Computed values

a free-standing wurtzite (P6_3mc) AlN(0001) slab with 7 cation layers (2×2 cell, with 3 × (OH⁻ added on the positive face and H⁺ added on the negative face), doped with 1 Lu for Al per 33 Å² cell, dopants in the outermost cation layer at the polarization's negative face) was studied in r²SCAN+rVV10 (remark: not checked against measurements; sensitive to the arrangement of H), where its ΔE_vac(doped) − ΔE_vac(undoped) with ΔE_vac taken as positive minus negative polar face equals -0.32 eV.